DFT results

* amorphous InGaZnO4 of low density (4.75 g/cm³), Zn atom (neighbours O at 1.90, 1.99, 2.01 and 2.02 Å; nearest metal In at 2.97 Å; 4.32 Å from the defect) at an O vacancy (charge +1; the missing O was bonded to 1 In and 2 Zn; nearest metals In at 1.9 Å, Zn at 2.4 Å, Zn at 2.7 Å, Ga at 3.2 Å and Ga at 3.4 Å): r2SCAN (remark: a learned potential made the glass; this form is never the stable one in HSE06) integrated s spin density within the atom's PAW sphere 0.005 electrons, spin-up minus spin-down p occupancy of the atom's PAW sphere 0.002 electrons, d spin density integrated over the atom's PAW sphere 0.001 electrons